| Crystal | Space group | System | Functional | Result |
|---|---|---|---|---|
| BaGeOTeSe | P212121 | - | HSE06+D3 | calculated least direct gap 3.18 eV; density 5.33 g/cm³ |
| RbFeCl4 (rubidium tetrachloroferrate(III)) | Cc | - | r2SCAN+U+rVV10 | net magnetic moment 0.00 μB per atom |
| AgBS2 | P-4m2 | - | HSEsol | net magnetic moment 0.00 μB per atom |
| Gd-Au-Sn compound GdAuSn | Pnma | - | r2SCAN meta-GGA | formation energy -0.83 eV per atom |
| NaGd4As3S2 | R-3m | - | r2SCAN+rVV10 | volume 24.6 Å³ per atom |
| Ba-Al compound Ba2Al5 | Cmcm | - | r2SCAN meta-GGA | density 3.41 g/cm³; cohesive energy 3.39 eV/atom; states at Fermi level 0.433 per eV per atom |
| erbium nickel boride ErNi2B2 | C2/c | no spin | GGA-PBE | shear modulus 68 GPa; Young's modulus 180 GPa |
| CsCuFeF6 | P41 | - | r2SCAN meta-GGA | net magnetic moment 0.00 μB per atom |